Crystal	Symmetry	observed	Functional	Result
BaVOF4	Fdd2, No. 43	-	r2SCAN+U	Curie–Weiss θ 1.8 K
Ta2Nb4In3C3	C2/c, No. 15	-	r2SCAN	partial DOS of Ta 5d states at E_F per eV and Ta atom 0.61; partial DOS of Nb 4d states at E_F per eV and Nb atom 0.76; partial DOS of In 5s states at E_F per eV and In atom 0.004; partial DOS of In 5p states at E_F per eV and In atom 0.13; partial DOS of C 2p states at E_F per eV and C atom 0.063
Ca2YMg6	P6/mmm, No. 191	-	r2SCAN	K_0 32 GPa
CsBaVS4	P2_1/m, No. 11	-	r2SCAN+rVV10	splitting of the top two valence bands 0.07 eV
Y3ZnGa	Cmcm, No. 63	-	r2SCAN	stiffness coefficient c11 115 GPa; stiffness coefficient c12 46.1 GPa; stiffness coefficient c13 25.7 GPa; stiffness coefficient c22 84.6 GPa; stiffness coefficient c23 43.3 GPa; stiffness coefficient c33 111 GPa
La2CuSi	Amm2	-	r2SCAN	formation energy per atom -0.5 eV atom⁻¹
Sc4FeAu	C2/c, No. 15	-	r2SCAN	largest on-site spin moment (sphere-integrated) 1.76 μ_B
Co3Ni4	I4/mmm	-	r2SCAN	mean Bader atomic volume of cobalt 10.4 Å³; mean Bader atomic volume of nickel 10.7 Å³
La3Au4Ga4	Immm, No. 71	-	r2SCAN	density of states at the Fermi energy including spin-orbit interaction 0.62 per eV per atom
UPuO4	R-3m	-	r2SCAN+U shifted to the HSE06 gap	calculated absorption edge offset above E_g 0.17 eV; photon energy at which the direct absorption coefficient reaches 10 μm⁻¹ 1.27 eV; optical absorption coefficient for vertical transitions at a wavelength of 589 nm 2.4 per μm; ideal solar cell efficiency η (thickness L = 0.5 μm, direct absorption) 26.7 %
Ca2Pt2AlSn3	Cm, No. 8	-	r2SCAN	K_0 71 GPa
LiEr2(SO4)2F3	Pbcn, No. 60	-	r2SCAN shifted to the HSE06 gap	RI at 589 nm (along a) 1.64; refractive index n_b at 589 nm 1.64; refractive index along the c axis at 589 nm 1.63
PuO2(SO4)	P2_1/c, No. 14	-	r2SCAN	electron density-of-states effective mass 8.2 mₑ; effective conduction band density of states (300 K) 5.9e+20 cm⁻³; energy distance to the next-lowest conduction band with the same spin orientation 0.00 eV; energy distance to the bottom of the conduction band of opposite spin 0.28 eV; effective mass of a hole (m*_h) 20 mₑ; m_h* (DOS) 10 mₑ
YV2Al20	Fd-3m	-	r2SCAN	yttrium 4d occupation number per atom 2.5; E_F-referenced center of mass of the occupied Y 4d partial DOS -3.08 eV; vanadium 3d occupation number per atom 4.3; E_F-referenced center of mass of the occupied V 3d partial DOS -2.15 eV; aluminum 3p occupation number per atom 2.1; E_F-referenced center of mass of the occupied Al 3p partial DOS -4.35 eV
La2ScMg	P4mm, No. 99	-	r2SCAN	mean Bader atomic volume of lanthanum 34.8 Å³; mean Bader atomic volume of scandium 24.7 Å³; mean Bader atomic volume of magnesium 29.6 Å³
CrOSe	C2/m, No. 12	-	r2SCAN	distance to the convex hull 190 meV atom⁻¹; cohesion energy 4.35 eV atom⁻¹; crystal density 5.23 g cm⁻³
Ag3SeS	C2/m, No. 12	-	r2SCAN	mean Bader atomic volume of silver 20.4 Å³; mean Bader atomic volume of selenium 25.4 Å³; mean Bader atomic volume of sulfur 22.2 Å³
TaNb4In	C2/m	-	r2SCAN	partial DOS of Ta 5d states at E_F per eV and Ta atom 0.60; partial DOS of Nb 4d states at E_F per eV and Nb atom 1.03; partial DOS of In 5s states at E_F per eV and In atom 0.037; partial DOS of In 5p states at E_F per eV and In atom 0.32
ZrCu2Zn	P6_3/mmc, No. 194	-	r2SCAN	mean atoms-in-molecules (AIM) charge on Zr 1.58 e; mean atoms-in-molecules (AIM) charge on Cu -0.74 e; mean atoms-in-molecules (AIM) charge on Zn -0.11 e
TiV3O8	Cc, No. 9	-	r2SCAN+U	electron band mass 3.80 mₑ
Tl2SnS3	P-1, No. 2	Tl2SnS3 (C2/m): band gap = 1.44 eV (indirect); Tl2SnS3 (monoclinic, C2/m): band gap = 1.44 eV	r2SCAN+rVV10	calculated direct band gap 1.87 eV; calculated band gap with SOC 1.75 eV
CsK2AsF6	P2_1/c, No. 14	-	r2SCAN	formation energy per atom -2.6 eV atom⁻¹
Y3Ag4Al4	Immm, No. 71	-	r2SCAN	distance between the nearest silver and aluminum atoms 2.62 Å; distance between the nearest yttrium and aluminum atoms 3.16 Å; distance between the nearest yttrium and silver atoms 3.17 Å
Na4PbF6	Cmcm, No. 63	-	r2SCAN	splitting of the top two valence bands 0.00 eV
Ca2PdPt4Ga3	P-4m2, No. 115	-	r2SCAN	lightness (L*) 79; CIE 1976 a* coordinate 1; CIE b* 4; chroma (C*_ab) 4
ZnSO4	Pmn21	ZnSO4 (zincosite): refractive index = 1.669 (at 589 nm)	r2SCAN shifted to the HSE06 gap	RI at 589 nm (along a) 1.71; refractive index n_b at 589 nm 1.73; refractive index along the c axis at 589 nm 1.74
MgSc2I6	C2/m, No. 12	-	r2SCAN+rVV10	electric field gradient V_zz at Mg 0.31 ×10²¹ V/m²; asymmetry parameter η of the Mg EFG tensor 0.34; magnitude of e²qQ/h at the Mg site 1.49 MHz; highest zero-field quadrupole resonance frequency of the Mg nuclei 0.438 MHz; electric field gradient V_zz at Sc 1.18 ×10²¹ V/m²; asymmetry parameter η of the Sc EFG tensor 0.88
Pd2Pt5Zn	I4/mmm, No. 139	-	r2SCAN	density of states at the Fermi energy including spin-orbit interaction 0.90 per eV per atom
Ba2CaBi2	P-3m1, No. 164	-	r2SCAN+rVV10	K_0 28 GPa
K2MgMo2O8·2H2O	P-1, No. 2	-	r2SCAN	Pugh's ratio B/G 1.94; v_l 4.56 km s⁻¹; shear sound velocity 2.52 km s⁻¹; mean sound velocity v_m 2.81 km s⁻¹; Debye temperature θ_D 354 K; lower limit of lattice thermal conductivity 0.96 W/(m·K)
Y2W2C3	C2/m, No. 12	-	r2SCAN	lightness (L*) 71; CIE 1976 a* coordinate 3; CIE b* 4; chroma (C*_ab) 5
Tl2PbHgCl4	C2/m, No. 12	-	r2SCAN+rVV10	distance between the nearest lead and chlorine atoms 2.86 Å; distance between the nearest thallium and chlorine atoms 3.06 Å; distance between the nearest thallium and mercury atoms 3.33 Å